Calculations on BaSrCrRuO6 in P3m1, #156 with DFT-r2SCAN yield a density of 6.27 g/cm3, a ΔE vs. competing phases of 16 meV atom⁻¹ and a cohesive energy per atom of 5.46 eV per atom.
Calculations on Li4IrO4 in C2/m with DFT-r2SCAN yield a density of 4.66 g/cm3, a ΔE vs. competing phases of 106 meV atom⁻¹ and a cohesive energy per atom of 4.36 eV per atom.
Calculations on Sc4ZrN2 in Imm2 with DFT-r2SCAN yield a density of 4.15 g/cm3, a cohesive energy per atom of 5.65 eV per atom and a total DOS at the Fermi energy of 0.45 per eV per atom.
Calculations on Hf2TaC in C2221, #20 with DFT-r2SCAN yield a density of 13.36 g/cm3, a ΔE vs. competing phases of 131 meV atom⁻¹, a cohesive energy per atom of 7.53 eV per atom and a total DOS at the Fermi energy of 0.34 per eV per atom.
With DFT-r2SCAN, we obtain for α-La a density of 6.19 g/cm3, a ΔE vs. competing phases of 0 meV atom⁻¹, a cohesive energy per atom of 3.93 eV per atom and a total DOS at the Fermi energy of 1.63 per eV per atom. In experiments on it, the density is 6.2 g/cm³ (293 K) and the cohesive energy is 431 kJ/mol (atomisation enthalpy).
With r2SCAN+U, we obtain for BaNi2TiO6 in I4/mcm a density of 4.97 g/cm3, a ΔE vs. competing phases of 292 meV atom⁻¹ and a total DOS at the Fermi energy of 0.13 per eV per atom.
Calculations on YCu6O8 in Fm-3m, #225 with r2SCAN+U yield a density of 5.02 g/cm3, a ΔE vs. competing phases of 73 meV atom⁻¹ and a total DOS at the Fermi energy of 0.11 per eV per atom.
Calculations on Ge2N in P-3m1, #164 with DFT-r2SCAN yield a density of 5.50 g/cm3, a ΔE vs. competing phases of 362 meV atom⁻¹, a cohesive energy per atom of 3.92 eV per atom and a total DOS at the Fermi energy of 0.30 per eV per atom.
Calculations on Au2S in P4/nmm (no spin) with r2SCAN+rVV10 yield a density of 10.49 g/cm3, a cohesive energy per atom of 3.50 eV per atom and a total DOS at the Fermi energy of 0.006 per eV per atom. As measured, Au2S (cubic, Pn-3m) has a density of 11 g/cm³ (298 K).
With DFT-r2SCAN, we obtain for Sn3Si3Bi in P21/c, #14 a density of 5.08 g/cm3, a ΔE vs. competing phases of 70 meV atom⁻¹ and a cohesive energy per atom of 3.65 eV per atom.
Calculations on MgV2O3 in Immm, #71 with r2SCAN+U yield a density of 4.90 g/cm3 and a ΔE vs. competing phases of 9 meV atom⁻¹.
Calculations on BaPdIn4 in Cmcm, #63 with DFT-r2SCAN yield a density of 7.46 g/cm3, a ΔE vs. competing phases of 28 meV atom⁻¹, a cohesive energy per atom of 3.18 eV per atom and a total DOS at the Fermi energy of 0.36 per eV per atom.